Computed values

Task: estimate the r²SCAN result for SbF5 (antimony(V) fluoride) in I4/m.
Answer: total magnetic moment per atom 0.00 μB/atom

Q: What does PBEsol give for ordered Sr0.5Ca0.5ZrO3 in P42mc?
A: The cell volume per atom is 13.2 A^3/atom.

Task: estimate the r²SCAN with independent particles and HSE06's gap, where absorption reaches 1 per μm result for CsO10Pb2Ta3 in Amm2 (gap: HSE06, wavelength: 589, thickness: 500) (remark: by direct transitions alone, 1.37 eV above the indirect gap).
Answer: absorption onset (α = 1 μm⁻¹) 4.95 eV

Q: What does r²SCAN give for ordered SrMg1.5Hg0.5 in R-3m?
A: The cell volume per atom is 29.4 A^3/atom.

Task: estimate the r²SCAN+rVV10 result for La2H5 in R-3m.
Answer: transport spin polarization (negative if minority spins dominate) 0.0 %, rms Fermi velocity 3.74 10⁵ m/s, minimum plasma energy ħω_p over all directions 0.74 eV, ρ × λ 41.2 10⁻¹⁶ Ω m², minimum ρλ over the transport axes 28.8 10⁻¹⁶ Ω m² and ρ0λ along the worst transport axis 292.5 10⁻¹⁶ Ω m²

Q: What does r²SCAN give for Ba2Cl6Mg in Fm-3m?
A: The formation energy per atom is -2.62 eV/atom.

Q: What does r²SCAN give for KBH4 (potassium tetrahydridoborate) in R3m (non-spin-polarized)?
A: The bulk modulus B is 12 GPa.

Q: What does derived from perturbation theory for the dielectric response (r²SCAN) give for NiAs2 (nickel diarsenide) in C2/c?
A: The greatest of the three principal refractive indices is 5.19 and the average Ni BEC is -2.29 e.